Relaxed structures from a DFT study of interstitial H near the interface of orthorhombic HfO2(100) on amorphous Al2O3

They can include metastable forms and reference structures, such as a clean host or a free molecule. Learned potentials proposed many of the starting structures, and made any amorphous part.

A periodic cell (Al108HHf100O362, charge -1), relaxed in HSE06:
571
Lattice="11.312 11.2991 0 -11.2096 11.2991 0 0 0 24.4026" pbc="T T T"
O -4.122 15.248 0.036
O 7.137 15.249 0.033
O -7.656 8.151 0.114
O 3.606 8.151 0.114
O -3.771 8.667 0.115
O 7.494 8.661 0.108
O -6.775 10.739 0.094
O 4.485 10.739 0.09
O -5.035 12.891 0.086
O 6.222 12.894 0.086
O 1.371 3.399 0.151
O -2.675 6.093 0.162
O 1.427 14.697 0.154
O -6.533 15.775 0.233
O 4.727 15.776 0.235
O -2.62 17.388 0.16
O -1.214 10.042 0.378
O 10.044 10.045 0.375
O -0.176 6.458 0.529
O -9.451 10.957 0.53
O 1.812 10.955 0.531
O -2.253 13.478 0.502
O 9.009 13.481 0.506
O -0.123 17.757 0.527
Hf -4.866 11.067 0.94
Hf 6.392 11.073 0.942
Hf -2.436 4.235 1.137
Hf 4.131 6.368 1.054
Hf -9.316 12.96 1.118
Hf 1.949 12.958 1.118
Hf -2.381 15.531 1.137
Hf 4.181 17.669 1.056
Hf -0.202 8.323 1.219
Hf -0.152 19.624 1.217
Hf 1.064 5.062 1.413
Hf 1.118 16.362 1.415
Hf -3.737 7.192 1.502
Hf -8.02 9.698 1.461
Hf 3.243 9.697 1.46
Hf -1.368 11.916 1.55
Hf 9.889 11.917 1.55
Hf -5.694 14.327 1.457
Hf 5.567 14.331 1.46
Hf -3.684 18.488 1.498
O -7.45 13.102 1.81
O 3.813 13.103 1.813
O -3.118 10.903 1.968
O 8.14 10.901 1.965
O -0.665 4.035 2.076
O 1.538 8.559 2.075
O -0.609 15.329 2.075
O 1.588 19.857 2.072
O -5.358 6.156 2.224
O 5.905 6.153 2.222
O -1.835 7.902 2.41
O -1.784 19.2 2.408
O 0.429 1.146 2.485
O 2.799 5.628 2.517
O -6.175 10.179 2.457
O 5.086 10.18 2.454
O 0.485 12.444 2.484
O -3.917 14.701 2.546
O 7.342 14.706 2.548
O 2.851 16.928 2.518
O -7.406 7.967 2.718
O 3.855 7.965 2.719
O -5.166 12.504 2.675
O 6.095 12.507 2.68
O 1.627 3.383 2.751
O -2.924 5.648 2.778
O -0.713 10.232 2.846
O 1.683 14.684 2.76
O -2.869 16.942 2.775
O -0.667 21.531 2.843
O 0.399 6.362 3.121
O -4.171 8.509 3.114
O 7.089 8.508 3.107
O -8.604 10.877 3.137
O 2.66 10.88 3.136
O 0.452 17.657 3.118
O -1.831 13.055 3.217
O 9.424 13.055 3.22
O -6.331 15.223 3.22
O 4.929 15.226 3.225
Hf -2.48 9.618 3.691
Hf 8.776 9.618 3.688
Hf -6.874 11.93 3.708
Hf 4.388 11.931 3.71
Hf -0.151 2.881 3.761
Hf -4.686 5.108 3.846
Hf 2.118 7.396 3.775
Hf -0.093 14.176 3.761
Hf -4.632 16.402 3.844
Hf 2.167 18.697 3.776
Hf 3.061 4.065 4.101
Hf -1.413 6.339 4.069
Hf -5.947 8.614 4.086
Hf 5.317 8.611 4.083
Hf -10.451 10.845 4.101
Hf 0.816 10.847 4.102
Hf -3.675 13.123 4.065
Hf 7.584 13.129 4.073
Hf 3.115 15.368 4.109
Hf -1.358 17.636 4.068
O -3.557 11.06 4.628
O 7.699 11.063 4.624
O -8.049 13.302 4.614
O 3.22 13.304 4.622
O 0.996 20.108 4.649
O -1.3 4.309 4.658
O -5.831 6.575 4.696
O 5.432 6.571 4.693
O 0.96 8.812 4.658
O -1.237 15.604 4.659
O 0.149 1.286 5.116
O 2.409 5.813 5.118
O -2.075 8.083 5.076
O -6.583 10.36 5.107
O 4.679 10.357 5.103
O 0.212 12.585 5.114
O 2.459 17.113 5.119
O -2.025 19.378 5.071
O -4.293 14.824 5.169
O 6.959 14.83 5.173
O -5.428 12.587 5.329
O 5.83 12.593 5.341
O -3.144 17.102 5.348
O 1.298 3.54 5.362
O -3.2 5.812 5.355
O -7.714 8.089 5.357
O 3.554 8.082 5.367
O -0.917 10.329 5.416
O 10.334 10.327 5.414
O 1.36 14.835 5.381
O -0.194 6.552 5.815
O -4.676 8.824 5.81
O 6.591 8.823 5.796
O -9.188 11.043 5.835
O 2.085 11.045 5.839
O -2.41 13.315 5.819
O 8.841 13.318 5.828
O -6.895 15.576 5.827
O 4.366 15.581 5.842
O -0.145 17.841 5.817
Hf -2.558 4.072 6.392
Hf 4.213 6.326 6.389
Hf -0.289 8.598 6.392
Hf -4.777 10.86 6.373
Hf 6.48 10.856 6.37
Hf -9.283 13.078 6.376
Hf 1.994 13.081 6.387
Hf -2.487 15.361 6.381
Hf 4.26 17.64 6.392
Hf -0.254 19.893 6.391
Hf 0.949 5.122 6.708
Hf -3.525 7.393 6.708
Hf 3.247 9.646 6.738
Hf -8.014 9.655 6.738
Hf -1.273 11.906 6.72
Hf 9.978 11.897 6.723
Hf -5.737 14.151 6.723
Hf 5.521 14.16 6.736
Hf 1.011 16.419 6.719
Hf -3.476 18.689 6.697
O -5.211 6.233 7.249
O 6.061 6.21 7.232
O -0.744 3.977 7.284
O 1.536 8.534 7.304
O -2.976 10.759 7.303
O 8.273 10.75 7.298
O -7.448 13 7.265
O 3.819 12.997 7.285
O -0.671 15.248 7.291
O 1.575 19.831 7.281
O 0.457 1.093 7.724
O 2.731 5.627 7.7
O -1.755 7.924 7.749
O 0.518 12.407 7.716
O -3.951 14.688 7.744
O 2.785 16.941 7.699
O -1.717 19.217 7.745
O -6.213 10.167 7.784
O 5.047 10.155 7.78
O 7.292 14.712 7.756
O -2.766 16.93 7.943
O 1.556 3.353 7.969
O -2.848 5.66 7.959
O -7.368 7.918 7.974
O 3.9 7.899 7.995
O -0.642 10.153 8.01
O -5.081 12.438 7.987
O 6.178 12.444 7.997
O 1.659 14.669 8.027
O -0.612 21.448 8.019
O 7.14 8.445 8.434
O -6.307 15.249 8.445
O 0.447 17.56 8.444
O 0.404 6.253 8.454
O -4.097 8.472 8.457
O -8.566 10.719 8.495
O 2.704 10.756 8.488
O -1.833 13.04 8.474
O 9.419 13.052 8.463
O 4.947 15.263 8.479
Hf -4.56 16.4 8.949
Hf -0.216 2.849 9.026
Hf -4.656 5.142 8.998
Hf 2.142 7.343 9.027
Hf -6.833 11.874 9.025
Hf 4.435 11.868 9.019
Hf -0.145 14.135 9.029
Hf 2.172 18.66 8.983
Hf -2.433 9.67 9.064
Hf 8.787 9.66 9.076
Hf 3.055 3.957 9.259
Hf -1.404 6.35 9.333
Hf -10.437 10.778 9.29
Hf 0.842 10.763 9.287
Hf -1.354 17.66 9.342
Hf 5.359 8.532 9.419
Hf -5.885 8.551 9.396
Hf -3.646 13.13 9.419
Hf 7.625 13.165 9.403
Hf 3.142 15.299 9.35
O 5.385 6.435 9.808
O -5.909 6.511 9.817
O -8.145 13.182 9.806
O -1.305 4.326 9.922
O 0.964 8.763 9.915
O 7.714 11.162 9.94
O 3.249 13.255 9.907
O 0.996 20.064 9.908
O -3.569 11.12 9.962
O -1.17 15.639 9.983
O 2.444 5.692 10.234
O 2.491 17.029 10.221
O 0.158 1.198 10.298
O 0.27 12.486 10.278
O -4.239 14.881 10.346
O -1.97 8.08 10.399
O 7.01 14.892 10.359
O -1.923 19.381 10.396
O -3.231 5.871 10.52
O -6.54 10.316 10.492
O 4.746 10.298 10.472
O -3.185 17.173 10.504
O -7.745 8.047 10.636
O -0.978 10.381 10.602
O 10.274 10.381 10.606
O 1.255 3.492 10.666
O 3.568 7.988 10.682
O 5.768 12.642 10.667
O -5.505 12.664 10.66
O 1.365 14.762 10.695
O 6.843 8.926 10.911
O -4.515 8.879 10.997
O -7.117 15.299 11.034
O -2.324 13.325 11.127
O 8.896 13.345 11.143
O -0.127 6.58 11.178
O -9.183 10.9 11.19
O 2.125 10.875 11.161
O 4.379 15.548 11.199
O -0.129 17.883 11.171
Hf 4.261 6.005 11.518
Hf 1.953 12.845 11.492
Hf -9.331 12.896 11.472
Hf -2.635 4.16 11.631
Hf -0.223 8.712 11.63
Hf -2.625 15.453 11.632
Hf 4.132 17.574 11.604
Hf -0.19 20.014 11.623
Hf -4.792 10.867 11.681
Hf 6.509 10.853 11.668
Hf 0.957 5.099 11.909
Hf -3.414 7.403 11.934
Hf 0.847 16.322 11.881
Hf -3.391 18.723 11.936
Hf -7.892 9.531 12.089
Hf 3.401 9.502 12.108
Hf -1.226 11.917 12.146
Hf 10.042 11.932 12.12
Hf 5.399 14.064 12.159
Hf -5.87 14.188 12.231
O -5.376 6.806 12.324
O 5.764 7.106 12.316
H -5.595 16.118 12.357
O -0.782 4.15 12.565
O 2.585 6.018 12.746
O -2.869 10.663 12.673
O 8.41 10.662 12.656
O -7.817 13.28 12.711
O 3.476 13.296 12.714
O -0.823 15.401 12.66
O 2.401 17.215 12.705
O 1.517 8.517 12.77
O 1.545 19.816 12.769
O 0.406 1.653 12.898
O 0.481 12.94 12.886
O -3.967 14.557 12.936
O 7.141 14.737 12.936
O -2.993 17.001 13.047
O -2.927 5.707 13.066
O -1.602 8.08 13.095
O 5.243 9.851 13.115
O -0.189 10.321 13.074
O -1.546 19.351 13.091
O -0.161 21.619 13.097
O -6.071 9.78 13.159
O -5.155 12.242 13.173
O 6.199 12.279 13.164
O -7.458 7.692 13.401
O -1.87 2.011 13.847
O 1.413 3.913 13.838
O -3.889 8.224 13.812
O 7.41 8.249 13.802
O 2.84 10.518 13.844
Al -0.329 3.009 13.868
Al -5.65 7.783 13.861
Al 5.637 7.846 13.934
O 3.756 8.072 13.855
O -8.407 10.419 13.881
O -1.734 13.186 13.945
Al -0.249 14.253 13.925
O 1.424 15.173 13.864
Al -2.626 9.498 14.045
Al 8.679 9.513 14.035
Al 2.153 18.446 14.018
Al 2.138 7.224 14.067
Al 2.956 14.206 14.143
O 4.472 15.108 14.094
Al 1.201 9.951 14.159
Al -8.331 14.156 14.151
O -6.801 15.024 14.179
Al 1.236 21.192 14.168
Al 7.914 14.013 14.321
O 0.359 6.358 14.374
Al -3.228 13.976 14.369
O 0.372 17.65 14.444
Al -3.579 5.739 14.7
Al -1.074 7.365 14.697
Al -3.563 17.025 14.712
Al -1.063 18.639 14.706
O -5.331 6.08 14.777
O 5.893 6.087 14.75
Al 6.393 11.617 14.786
Al -4.854 11.659 14.791
Al 4.166 9.797 14.922
Al -7.061 9.926 14.977
Al 4.458 5.153 15.17
O -3.53 10.531 15.229
O 7.787 10.552 15.224
Al 4.531 16.464 15.172
O 1.417 8.449 15.303
O 2.811 17.101 15.334
O 1.628 19.703 15.268
O -3.206 4.133 15.381
Al 0.99 4.965 15.357
O 2.751 5.816 15.364
O -1.302 9.056 15.377
O -3.126 15.431 15.385
Al 1.037 16.245 15.377
O -1.2 20.328 15.377
O -0.48 3.885 15.515
O -6.009 8.505 15.461
O 5.476 8.607 15.518
O -4.225 13.112 15.478
O 6.992 13.106 15.466
O -8.934 13.437 15.531
O -10.486 10.948 15.618
O 0.766 11 15.605
O 2.396 13.485 15.551
O -0.421 15.153 15.566
O -2.32 6.576 15.696
O 5.004 11.256 15.732
O -2.313 17.877 15.703
O -6.222 11.305 15.778
O 3.246 9.821 16.471
O -8.031 9.911 16.503
Al -0.268 9.937 16.539
Al -9.557 12.209 16.488
Al 1.713 12.249 16.466
Al -1.911 4 16.595
Al -1.855 15.297 16.626
Al -0.223 21.226 16.569
O 4.444 4.891 16.929
Al 2.161 8.604 16.933
Al -3.061 10.278 16.91
Al 8.203 10.285 16.915
O 4.499 16.178 16.924
Al 2.262 19.91 16.922
Al -5.151 8.127 16.959
Al 6.168 8.144 17.024
Al 7.353 13.294 17.147
O -2.204 2.338 17.212
O 1.146 5.22 17.192
Al -3.906 13.288 17.169
O -2.157 13.637 17.235
O 1.222 16.515 17.202
O -3.42 8.607 17.29
Al 2.907 5.643 17.442
O -4.616 6.445 17.398
O 7.89 8.619 17.351
O -1.464 10.883 17.412
Al 4.336 10.925 17.418
O 9.799 10.878 17.426
Al 2.975 16.941 17.448
O -4.55 17.742 17.412
Al -6.925 10.969 17.462
Al -2.718 6.865 17.618
Al -2.653 18.161 17.644
O 0.483 1.406 17.734
O -3.915 11.601 17.744
O 7.349 11.609 17.733
O 0.544 12.733 17.724
O 3.047 7.357 17.759
O 0.705 9.171 17.813
O 2.825 11.889 17.799
O -8.418 11.956 17.828
O 3.139 18.659 17.75
O 0.78 20.441 17.797
O -5.926 9.388 17.895
O 5.337 9.382 17.933
O -4.782 14.516 17.895
O 6.488 14.514 17.901
Al -5.281 16.154 17.89
Al 5.987 16.151 17.883
O -2.29 5.067 17.952
O -2.234 16.365 17.972
Al -1.182 1.227 18.146
Al -1.116 12.523 18.144
O -0.972 7.145 18.23
O -0.903 18.431 18.241
Al 0.202 5.835 18.57
Al 0.278 17.127 18.58
O 5.087 11.602 18.949
O -6.169 11.582 18.987
Al 1.705 12.375 19.132
Al -9.564 12.388 19.151
O 3.082 5.327 19.27
Al 0.035 8.321 19.289
O 3.149 16.628 19.272
Al 0.106 19.613 19.292
Al 6.907 11.399 19.434
O 1.19 6.976 19.485
Al -4.334 11.395 19.452
O 1.268 18.274 19.48
Al -6.287 9.207 19.578
Al 4.96 9.196 19.605
O 5.883 16.241 19.647
O -1.14 2.085 19.735
O 1.651 2.836 19.732
O -3.311 6.788 19.71
Al 3.029 7.219 19.733
O -1.084 13.382 19.734
O 1.715 14.127 19.726
O -5.379 16.238 19.653
O -3.255 18.087 19.716
Al 3.101 18.522 19.735
O -0.466 4.716 19.756
O -6.294 7.468 19.847
O -8.059 9.18 19.814
O 3.19 9.167 19.828
O -0.399 16.01 19.762
Al -2.268 5.128 19.937
O 4.959 7.456 19.854
Al -2.204 16.424 19.945
O -10.729 11.151 19.963
O 0.529 11.16 19.958
O -1.477 8.876 20.128
O -2.515 11.45 20.074
O 8.742 11.45 20.062
O -1.411 20.17 20.128
Al 3.024 3.875 20.223
Al 3.079 15.173 20.221
O -3.182 3.685 20.299
Al 6.28 6.45 20.331
Al -4.982 6.453 20.328
O -4.877 9.973 20.344
O 6.368 9.988 20.347
O -4.459 12.926 20.345
O 6.794 12.922 20.346
O -6.79 14.133 20.3
O 4.473 14.132 20.294
O -3.127 14.986 20.302
Al 0.053 3.176 20.382
Al -6.768 12.382 20.424
Al 4.498 12.379 20.404
Al 0.118 14.464 20.38
Al -4.972 14.677 20.441
Al 6.285 14.677 20.431
O 2.815 11.846 20.473
O -8.452 11.855 20.491
Al 10.202 10.562 20.645
Al 8.586 13.25 20.623
Al -2.667 13.254 20.624
Al -9.211 10.215 20.731
Al 2.042 10.216 20.729
Al -1.054 10.561 20.651
O 0.811 8.923 20.964
O 0.88 20.211 20.963
Al -2.395 7.674 21.131
Al -2.338 18.974 21.133
O -1.983 5.974 21.556
O -1.923 17.272 21.558
O 3.016 7.154 21.795
O 3.08 18.451 21.792
O 2.493 4.282 21.917
O 5.033 11.617 21.949
O 2.547 15.582 21.915
O -3.549 8.697 22.03
O 7.711 8.699 22.023
O -6.223 11.611 21.955
O 0.188 2.742 22.093
O -4.872 6.249 22.064
Al -4.955 10.263 22.092
Al 6.299 10.272 22.093
O 0.247 14.037 22.092
O -4.816 17.545 22.066
O -5.032 14.821 22.258
O 6.223 14.826 22.252
O 0.46 6.331 22.439
Al 0.272 8.087 22.397
O -8.493 10.074 22.407
O 2.762 10.078 22.406
O -0.996 10.542 22.403
O 10.264 10.541 22.398
O -2.525 13.362 22.393
O 8.728 13.361 22.394
O 0.517 17.634 22.438
Al 0.324 19.389 22.396
O -5.987 8.873 22.547
O 5.269 8.873 22.54
Al 2.119 5.884 22.637
Al 2.176 17.185 22.634
Al -7.685 8.529 22.791
Al 3.57 8.53 22.79
Al 1.762 2.971 22.887
O -1.437 7.967 22.888
Al 1.818 14.273 22.889
O -1.385 19.267 22.887
Al -4.699 7.763 23.103
Al 6.561 7.765 23.099
Al -7.576 11.45 23.096
Al 3.684 11.452 23.092
Al -1.247 5.988 23.283
Al 7.267 13.795 23.345
Al -1.189 17.286 23.285
Al -1.134 2.466 23.409
Al -2.448 9.558 23.391
Al 8.811 9.558 23.389
O -3.861 10.841 23.389
O 7.395 10.841 23.391
O -8.498 12.903 23.387
O 2.763 12.903 23.388
Al -3.982 13.792 23.352
Al -1.076 13.763 23.407
Al -5.187 16.274 23.39
Al 6.07 16.276 23.388
O -1.266 4.216 23.77
O 0.817 8.904 23.824
Al 0.264 10.648 23.798
O -1.207 15.513 23.771
O 0.867 20.207 23.823
Al 0.312 21.949 23.796
O -0.152 1.105 24.215
O -0.098 12.403 24.217
O -5.374 6.668 24.317
O 5.887 6.669 24.316
O 2.421 5.819 24.361
O 2.473 17.118 24.359
